Simulation summary

crystal & symmetry & method & lattice constant a [Å] & c-axis length [Å] \\
\hline
CaHf2Ir2 & #139 & r²SCAN & 4.444 & 11.11 \\